oxygen vacancy in amorphous indium–tin–zinc oxide (In:Sn:Zn atomic ratio 4:1:1), Fermi level at the conduction band minimum (CBM), statistics over 20 possible electron trap sites; HSE06 (relaxed in HSE06) (remark: a learned potential made the glass; not checked against measurements); proportion of sites with equilibrium charge state +2 95 %; proportion of sites with equilibrium charge state 0 5 %